We ran RPBE ΔSCF on r2SCAN+rVV10 geometries on a surface Mo atom (bonded to 10 Mo, and to 2 C of the adsorbate; 0.2 Å above the adsorbate-free surface's top heavy atom) beside intact adsorbed pyrrole on bare Mo(110) (coverage 0.89 per nm²) (remark: its lab check passed, but had no case like this) and found that its core-level Mo 3d5/2 binding energy (from the Fermi level, calibrated to one measured line) is 227.94 eV and its core-level Mo 3d5/2 binding-energy shift (relative to the substrate's own line) is 0.05 eV.